r2SCAN predicts that Fe6RhGe (space group P4/mmm) has a bulk modulus B0 of 161 GPa.